[PBEsol] YSb15 in #160: density of states within about 0.4 eV of the Fermi level = 0.219 states/eV per atom
[PBEsol] SrPdGe3 in #107: density of states within about 0.4 eV of the Fermi level = 0.326 states/eV per atom
[HSE06] Pt5GaBi in #123, Sb_Bi defect, 1 in 4: density of states within about 0.4 eV of the Fermi level = 0.199 states/eV per atom
[PBEsol] Sr2IrRh3 in #166: density of states within about 0.4 eV of the Fermi level = 1.162 states/eV per atom
[vdW-DF2] TiCoGe2 in #129: density of states within about 0.4 eV of the Fermi level = 0.643 states/eV per atom
[PBEsol] HfSnS2Te2 in #8, Se_Te defect (site 3 of 3), 1 in 12: density of states within about 0.4 eV of the Fermi level = 0.302 states/eV per atom
[r2SCAN+rVV10] LaZnHfAs3 in #11: density of states within about 0.4 eV of the Fermi level = 0.114 states/eV per atom
[r2SCAN] NiCu5Al6 in #65: density of states within about 0.4 eV of the Fermi level = 0.207 states/eV per atom
[HSE03] K2HfTaO6 in Fm-3m, neutral N interstitial, 40-atom cell: density of states within about 0.4 eV of the Fermi level = 0.197 states/eV per atom
[vdW-DF-cx] TaNb12Sb3 in #47: density of states within about 0.4 eV of the Fermi level = 0.770 states/eV per atom
[M06-SX] NbPtSi in #62: density of states within about 0.4 eV of the Fermi level = 0.351 states/eV per atom
[WC] B8 AlP, (11-20) surface, 10.7 Å film: density of states within about 0.4 eV of the Fermi level = 0.214 states/eV per atom
[HSE06] Pd6InSb in #123, Vac_Sb (q = 0) defect, 32-atom cell: density of states within about 0.4 eV of the Fermi level = 0.473 states/eV per atom
[r2SCAN] HfZr5N6 in #187, Vac_N (q = 0) defect (site 1 of 3), 48-atom cell: density of states within about 0.4 eV of the Fermi level = 0.276 states/eV per atom
[HSE12] Ti2Si in #140: density of states within about 0.4 eV of the Fermi level = 0.309 states/eV per atom
[r2SCAN+SOC] Mg7Ga4 in #187, Pb_Ga defect (11-fold site), 1 in 12: density of states within about 0.4 eV of the Fermi level = 0.286 states/eV per atom
[rVV10] MoSi2 in Pnma, Re substituting for Mo, 25% Re: density of states within about 0.4 eV of the Fermi level = 0.204 states/eV per atom
[r2SCAN] CaIrRu in #74: density of states within about 0.4 eV of the Fermi level = 1.096 states/eV per atom, shear modulus (Hill average) = 45.73 GPa, Young's modulus (Hill average) = 125.6 GPa, Poisson's ratio (Hill average) = 0.373, longitudinal speed of sound in a polycrystal = 4.657 km/s, transverse speed of sound in a polycrystal = 2.092 km/s
[LDA] MnCo2Sn in #225, Ga_Sn defect, 25% Ga: density of states within about 0.4 eV of the Fermi level = 0.558 states/eV per atom, spin polarisation near the Fermi level = 40.55 %, net spin moment of the cell = 19.08 μB, largest spin moment on one atom = 3.077 μB
[optB86b-vdW] TiSn3S5Se3 in #1, Vac_Sn (q = 0) defect (site 1 of 3), 24-atom cell (remark: doubtful: the average over energy may be far from the value at the Fermi level itself, and can even change the other way): density of states within about 0.4 eV of the Fermi level = 0.327 states/eV per atom
[PBEsol] MgZr2Rh in #99, Vac_Mg (q = 0) defect, 32-atom cell: density of states within about 0.4 eV of the Fermi level = 0.643 states/eV per atom
[HSE06] AuCu2GaTe4 in I-42m, neutral Au interstitial, 32-atom cell: density of states within about 0.4 eV of the Fermi level = 0.411 states/eV per atom
[r2SCAN] Ir2CoNiAl4 in #123, O_i (q = 0) defect, 32-atom cell: density of states within about 0.4 eV of the Fermi level = 0.275 states/eV per atom, spin polarisation near the Fermi level = 17.29 %, net spin moment of the cell = 3.697 μB, largest spin moment on one atom = 1.105 μB
[optB88-vdW] Mn2FeAs in #216: density of states within about 0.4 eV of the Fermi level = 0.757 states/eV per atom, spin polarisation near the Fermi level = 75.84 %, largest spin moment on one atom = 2.576 μB